Crystal; System; Theory; Mean distance to the nearest neighbour [Å]; Height between the outermost atoms [Å]; Distance from a replaced site to the nearest atom of the rest of the film [Å]
Au3In5Sn; (010) film, about 14 Å thick ({110} on the underlying cubic axes), with Al for the outermost In; DFT-PBEsol; 2.699; 11.10; 2.552